Crystal, Space group, System, Method, Result
tetragonal HfTaMn2, "P4/mmm, no. 123", -, PBEsol, net magnetization 0.1 μB per atom
CsPbBr3, P4/mbm, -, r2SCAN, calculated Eg 2.2 eV
rhombohedral V2WMo2, "R-3m, no. 166", "(0001)-oriented surface, 13.3 Å film", HSE06, work function 3.9 eV
BaSr2CaSb2O, I4mm, -, LDA, hole effective mass (harmonic mean over directions) 0.212 m0; Voigt–Reuss–Hill shear modulus 24.86 GPa; E_VRH 62.37 GPa; stiffness matrix element C11 90.81 GPa; stiffness matrix element C12 24.79 GPa; stiffness matrix element C13 25.46 GPa